Computed values

Calculations on TiHfN (space group Pmn2$_1$) with PBE yield a DOS near E$_F$ (about ±0.2 eV) of 0.467 states/eV per atom.

With PBEsol, we obtain for the (10$\bar{1}$0) surface of delta-SnAu (space group P6$_3$/mmc) (11.3 Å film) a surface energy of 0.72 J m⁻².